When a surface Pt atom (bonded to 9 Pt, and to Ti of the adsorbate; 0.1 Å above the adsorbate-free surface's top heavy atom) beside the adsorbed product of the step TiCl4 → TiCl3* + Cl* on Pt(111) (clean surface) (areal coverage of 0.94 per square nanometer) is calculated with r2SCAN ΔSCF on r2SCAN+rVV10 geometries (remark: its lab check passed, but had no case like this; the program warned about the relaxation's electronic state; the product may have lower forms), the core-level Pt 4f7/2 binding energy (from the Fermi level, calibrated to one measured line) is 71.62 eV, the core-level Pt 4f7/2 binding-energy shift (relative to the substrate's own line) is 0.56 eV, the initial-state part of the Pt 4f7/2 shift (relative to the substrate's own line) is 0.15 eV and the final-state (screening) part of the Pt 4f7/2 shift (relative to the substrate's own line) is 0.41 eV.

When a free-standing TiO$_2$(001) thin film (rutile, P42/mnm, 10 cation layers) ((2×2) cell, 4 HF(ads)/84 Å² on each side) is calculated with one-shot HSE06 on r2SCAN+rVV10 orbitals and geometries (remark: not checked against measurements; sensitive to the arrangement of H; one-shot gaps come out too wide in this compound; the k-mesh can miss a band edge), the electron affinity (mean of both faces) is 4.24 eV and the calculated band gap (counting any surface states) is 4.13 eV.

We ran PBEsol at r2SCAN's lattice on a defect pair of a Cl-on-O substitution and a Si-on-Zr substitution in m-zirconium(IV) oxide (charge state -1, 3-fold coordinated O site, C1 symmetry) and found that its mean distance from Si to 2 O neighbours (for the defect's Si) is 1.713 Å.

We ran r2SCAN molecular dynamics on the oxygen recoil atom in disilicon dinitride oxide (sinoite structure, axes c < b < a, PKA bonded to 2 Si, 200-atom supercell, 0 K, recoil about 3° off [001] and 79° from the nearest bond direction, impact parameter 0.2 Å to the O atom 4.8 Å ahead) (remark: this method missed its lab check in oxides; may be off, as a trajectory didn't conserve energy well; from the kinematics of one head-on collision with a free atom) and found that its minimum H ion energy to give the threshold recoil (for any lasting damage) is 73.5 eV, its minimum He ion energy to give the threshold recoil (for any lasting damage) is 25.6 eV, its minimum B ion energy to give the threshold recoil (for any lasting damage) is 17.0 eV, its minimum F ion energy to give the threshold recoil (for any lasting damage) is 16.5 eV, its minimum Ar ion energy to give the threshold recoil (for any lasting damage) is 20.1 eV and its minimum As ion energy to give the threshold recoil (for any lasting damage) is 28.3 eV.

We ran r²SCAN on an O atom (bonded to 1 In, 1 Ga and 1 Zn; 2.86 Å from the defect) at an O vacancy holding one H (charge -1; as H on metal; the missing O was bonded to 4 Zn; nearest metals Zn at 1.6 Å, Zn at 1.8 Å, Zn at 1.8 Å, Zn at 2.3 Å and Zn at 3.1 Å) in amorphous In-Ga-Zn oxide (In:Ga:Zn = 1:3:6) (remark: such values missed their lab check; a learned potential made the glass; metals trap two of the electrons, and in HSE06 such forms are almost never as stable as charge +1) and found that its quadrupole coupling C_Q of ¹⁷O is 5.57 MHz and its field-gradient asymmetry η is 0.18.

When the band of the bend of NH bonded to two Si (the 3rd highest in wavenumber of 4 such; one mode per cell) at the reacting site after the step N-H* + SiCl4 → N-SiCl3* + HCl on (0001) surface of β-Si$_3$N$_4$ bearing 6.0 NH$_2$ and 6.0 NH per square nanometer (supercell cross-section 1.5 nm²) is calculated with r2SCAN+rVV10 (remark: such values missed their lab check in r2SCAN+rVV10; the product may have lower forms), the harmonic wavenumber is 1176 cm-1 and the harmonic wavenumber with D in place of H is 1002 cm-1.

We ran HSE06 on a defect pair of a F-on-O substitution and a Hf-on-Y substitution in cubic yttrium sesquioxide (Ia$\bar{3}$) (charge -1, spin 1/2, on the Y site with 6 O at a mean 2.28 Å, about C1 symmetry, nucleus: F with 3 Y at 2.26 to 2.38 Å, part of the defect, 2.32 Å from the atom with the most spin) (remark: in a test radical the isotropic part was over 25% off the all-electron value) and found that its principal ¹⁹F hyperfine value (smallest in size) is 6.59 MHz, its principal ¹⁹F hyperfine value (middle in size) is 9.02 MHz, its principal ¹⁹F hyperfine value (largest in size) is 13.9 MHz and its core-polarization part of the isotropic ¹⁹F hyperfine coupling is -1.13 MHz.

When a perovskite-type BaTiO$_3$/BaZrO$_3$ superlattice with (110) interfaces (3 and 1 cation planes in turn, stress-free, space group Pmm2, pseudocubic axes a ≤ b) is calculated with r2SCAN+rVV10 (remark: this method missed its lab check; the cell is polar, so this may be a frozen ferroelectric's response), the soft-mode frequency along a is 83 cm-1, the soft-mode frequency along b is 83 cm-1, the soft-mode frequency along c is 152 cm-1, the soft-mode share of the ionic permittivity along a is 0.12, the soft-mode share of the ionic permittivity along b is 0.12 and the soft-mode share of the ionic permittivity along c is 0.22.

We ran r2SCAN+rVV10 + harmonic transition-state theory on rescaled r2SCAN geometries and vibrations on S$_{\mathrm{i}}$ migration in tungsten silicide (I4/mmm) (along the fastest axis, which lies in the (001) plane, S$_2$ pressure of 1 bar, dilute-solution approximation, ignoring compound phases) (remark: not checked against measurements) and found that its log10 of the permeability in atoms/(m s) (100 °C) is -84.6, its log10 of the permeability in atoms/(m s) (400 °C) is -39.2 and its log10 of the permeability in atoms/(m s) (800 °C) is -18.1.

When Bi on Co's site in CoSi2 (Fm-3m) is calculated with RPBE on r2SCAN geometries (remark: not checked against measurements), the solution energy (against bulk Bi and bulk Co) is 5.02 eV.

We ran r²SCAN on hydrogen interstitial defect in a-In-Sn-O, In/Sn = 1/1 (charge state q = -1, hydrogen forming 1.85 and 2.11 Å bonds to Sn and a bond of 2.26 Å to In, with its nearest O at 2.27 Å) (remark: a learned potential made the glass; this method's wavenumbers just missed their lab check) and found that its highest harmonic wavenumber of H is 1546 cm-1 and its Bader charge of H is -0.47 e.

We ran HSE06 ΔSCF on r2SCAN+rVV10 geometries on a C atom (in CHFeO2; bonded to H and 2 O) of the adsorbed product of the step O-Fe(C5H5)* + HCOOH → O-Fe(O2CH)* + CpH (earlier: FeCp2 binds at O-H and loses Cp as CpH) on α-cristobalite SiO$_2$(101) slab with single (Q3) silanols at a coverage of 4.9 nm⁻² (areal coverage of 0.61 per square nanometer) (remark: its lab check passed, but had no case like this; the product may have lower forms; less sure, as electrons probably drifted into a level that the hole pulls down) and found that its core-level C 1s binding energy (from the vacuum level of the adsorbate-free surface, calibrated to one measured line) is 294.73 eV.